crystal & case & theory & remark & reaction energy (from the separated reactants to the separated products) [eV] \\
\hline
amorphous HfO2 with 6.7 OH per nm² & reaction O-H* + HfCl4 → O-HfCl3* + HCl at a full inhibitor layer of phenylphosphonic acid (bound by PhPO3H2 + OH* → PC6H5O3* + H* + H2O; 3.3 per nm²), less one molecule per cell,, 1.19 nm² cell & rev-vdW-DF2//r2SCAN+rVV10 & not checked against measurements; one patch of a glass that a learned potential made & -0.43 \\